Computed values

formula & space group & system & method & remark & result \\
\hline
(110)-oriented CaLa4Y surface & P4/mmm & 10.4 Å thick & DFT-r2SCAN & - & computed energy band gap 0.00 eV \\
CsKSeF6 & P312 & - & DFT-r2SCAN & doubtful & c 5.812 Å \\